[r²SCAN+rVV10] bare MgO(100), surface Mg atom (bonded to 5 O, and to O of the adsorbate; 0.1 Å above the adsorbate-free surface's top heavy atom) beside intact adsorbed EtOH, coverage 0.71 per nm²: Mg-O bond length (min) = 2.07 Å, longest Mg–O bond length = 2.19 Å, bond length between surface Mg and adsorbate O = 2.18 Å